Calculated properties

dicobalt hexacarbonyl tert-butylacetylene adsorbed on β-Si3N4(0001) with 6.0 NH2 and 6.0 NH per nm², adsorbed as the whole molecule, 0.67 per square nanometre
functional: HSE06-D3//r2SCAN+rVV10
remark: not checked against measurements
adsorption energy (negative if bound): -0.93 eV

CH2CCHCCH adsorbed on Ni/Si-terminated NiSi(010) (axes b < a < c)
functional: optB88-vdW//rev-vdW-DF2
remark: the same calculation in rev-vdW-DF2 missed its lab check
adsorption energy (negative if bound): -4.28 eV
formation energy (against CH4(g) and H2(g)): 4.95 eV

atomic N adsorbed on amorphous SiO2 with 4.1 Si-CH3 per nm², coverage 0.69 per nm²
functional: ωB97M-V//r2SCAN+rVV10
remark: not checked against measurements; one small patch, and a learned potential made the glass; at best metastable, as a reacted form is lower in r2SCAN+rVV10; a bond of the surface opens
adsorption energy (negative if bound): -0.80 eV
adsorption energy (against half a free N2 molecule): 4.21 eV

Si(nPr)Cl3 adsorbed on bare Co(0001), adsorbed as the whole molecule, 1.19 per square nanometre
functional: vdW-DF2
remark: the same calculation in r2SCAN+rVV10 missed its lab check; at best metastable, as a reacted form is lower in r2SCAN+rVV10
adsorption energy (negative if bound): -0.56 eV

WF6 adsorbed on bare In0.5Ga0.5As(110), coverage 0.69 per nm², intact
functional: RPBE-D3//r2SCAN+rVV10
remark: the same calculation in r2SCAN+rVV10 missed its lab check; the alloy is an ordered stand-in
adsorption energy (negative if bound): -0.33 eV

Si$_{2}$H$_{6}$* on F-precovered Mo(110), 10.7 F nm⁻², 1.12 nm² of surface per periodic cell
functional: RPBE//rev-vdW-DF2
remark: the same calculation in rev-vdW-DF2 missed its lab check on clean surfaces; the layer rearranges into a higher form than its reference, and a lower one may exist; an adsorbed state may be short-lived; it may split as it lands; the layer has a lower arrangement that the search missed
adsorption energy (negative if bound): 0.24 eV

AlCpI2 adsorbed on Al-terminated γ-TiAl(110)
functional: RPBE//rev-vdW-DF2
remark: the same calculation in rev-vdW-DF2 missed its lab check; some starts fell apart, so it may be short-lived
adsorption energy (negative if bound): -0.57 eV
formation energy (against Al(s), CH4(g), HI(g) and H2(g)): 4.05 eV

SiH(NMe2)3 adsorbed on bare Si0.5Ge0.5(100), with buckled dimers (p(2×2)), adsorbed as the whole molecule, 0.82 per square nanometre
functional: RPBE-D3//r2SCAN+rVV10
remark: the same calculation in r2SCAN+rVV10 missed its lab check; one random arrangement of the alloy
adsorption energy (negative if bound): -1.19 eV

1,4-di-tert-butyl-1,4-diazabutadiene adsorbed on hydroxylated α-Al2O3(0001), with 15.3 bridging OH per nm², adsorbed as the whole molecule, 0.73 per square nanometre
functional: rev-vdW-DF2//r2SCAN+rVV10
remark: not checked against measurements
adsorption energy (negative if bound): -0.79 eV

Ti(NMe2)4 adsorbed on bare Ni(111), adsorbed as the whole molecule, 1.20 per square nanometre
functional: vdW-DF2
remark: the same calculation in r2SCAN+rVV10 missed its lab check
adsorption energy (negative if bound): -0.94 eV

atomic Cl adsorbed on Al-terminated θ-CuAl2(001) precovered with 5.5 Cl per nm², 1.46 nm² of surface per periodic cell
functional: optB88-vdW//rev-vdW-DF2
remark: the same calculation in rev-vdW-DF2 missed its lab check on clean surfaces
adsorption energy (negative if bound): -3.44 eV
change in adsorption energy from the clean surface (positive if weaker): 0.50 eV

CH$_{2}$NCCH adsorbate on Ru(10$\bar{1}$1)
functional: r2SCAN+rVV10//rev-vdW-DF2
remark: the same calculation in rev-vdW-DF2 missed its lab check
adsorption energy (negative if bound): -5.02 eV
formation energy (against CH4(g), NH3(g) and H2(g)): 3.00 eV

ethyl mercaptan adsorbed on the clean (110) surface of tantalum, adsorbed as the whole molecule, 0.81 per square nanometre
functional: r2SCAN+rVV10
remark: this method missed its lab check; at best metastable, as a reacted form is lower in r2SCAN+rVV10
adsorption energy (negative if bound): -1.96 eV

GaEt3 adsorbed on Ge(100)-(2×1), with one H on each dimer atom, adsorbed as the whole molecule, 0.78 per square nanometre
functional: RPBE-D3//r2SCAN+rVV10
remark: not checked against measurements
adsorption energy (negative if bound): -0.60 eV

bare m-HfO$_{2}$($\bar{1}$11) with adsorbed MoCl$_{5}$, adsorbed as the whole molecule, 0.76 per square nanometre
functional: HSE06-D3//r2SCAN+rVV10
remark: not checked against measurements; at best metastable, as a reacted form is lower in r2SCAN+rVV10
adsorption energy (negative if bound): -3.81 eV

SiHI3 adsorbed on Si-terminated CoSi2(111)
functional: optB88-vdW//rev-vdW-DF2
remark: the same calculation in rev-vdW-DF2 missed its lab check
adsorption energy (negative if bound): -0.80 eV
formation energy (against HI(g), SiH4(g) and H2(g)): -2.86 eV

SiH3I adsorbed on Si-terminated C54-TiSi2(111)
functional: RPBE//rev-vdW-DF2
remark: the same calculation in rev-vdW-DF2 missed its lab check; a pose with a barely broken bond is lower; some starts fell apart, so it may be short-lived
adsorption energy (negative if bound): 0.16 eV
formation energy (against SiH4(g), HI(g) and H2(g)): -0.46 eV

Ru(EtCp)2 adsorbed on Al-terminated RuAl(100) precovered with 4.3 C2H5 per nm², 1.61 nm² of surface per periodic cell
functional: rev-vdW-DF2
remark: this method missed its lab check on clean surfaces
adsorption energy (negative if bound): -0.60 eV
change in adsorption energy from the clean surface (positive if weaker): 0.15 eV

atomic O adsorbed on chlorinated rutile TiO2(110), with 2.6 terminal Cl and 2.6 bridging Cl per nm², coverage 0.87 per nm²
functional: HSE06-D3//r2SCAN+rVV10
remark: not checked against measurements; depends on the slab's thickness; a bond of the surface opens
adsorption energy (negative if bound): -2.90 eV
adsorption energy (against half a free O2 molecule): -0.19 eV

SiH2(NEt2)2 adsorbed on Si(100)-(2×1), with one Cl on each dimer atom, adsorbed as the whole molecule, 0.42 per square nanometre
functional: r2SCAN+rVV10
remark: not checked against measurements
adsorption energy (negative if bound): -0.51 eV

CH$_{2}$NH adsorbed on the ScSi (010) face terminated by scandium and silicon (c axis shortest, b axis longest)
functional: rev-vdW-DF2
remark: this method missed its lab check
adsorption energy (negative if bound): -1.75 eV
formation energy (against CH4(g), NH3(g) and H2(g)): 0.66 eV

SiH3(NMe2) adsorbed on hydroxylated wurtzite ZnO(0001), with 5.6 bridging OH per nm², adsorbed as the whole molecule, 0.92 per square nanometre
functional: HSE06-D3//r2SCAN+rVV10
remark: not checked against measurements; the slab has an unscreened polarization field; a bond of the surface opens
adsorption energy (negative if bound): -1.91 eV

CF$_{2}$(ads) on clean W(110), adsorbed as the whole molecule, 0.88 per square nanometre
functional: r2SCAN+rVV10 in VASP
remark: this method missed its lab check; at best metastable, as a reacted form is lower in r2SCAN+rVV10
adsorption energy (negative if bound): -2.81 eV

TiCl$_{4}$ bound to hydroxylated monoclinic ZrO$_{2}$(001), areal density of bridging OH 7.5/nm², adsorbed as the whole molecule, 0.93 per square nanometre
functional: r2SCAN+rVV10
remark: not checked against measurements; at best metastable, as a reacted form is lower in r2SCAN+rVV10
adsorption energy (negative if bound): -2.15 eV